Calculated properties

[r2SCAN+rVV10] Mg₂Sn(111)/InP(110) interface: work of separation = 0.816 J/m², shortest distance across = 2.47 Å, interface dipole = -1.28 eV
[r2SCAN+rVV10] Fm-3m HfN(100) on I4/mmm Rb2HgO2(001), fit 2 (remark: this method failed a lab check: work of separation): work of separation = 1.86 J/m²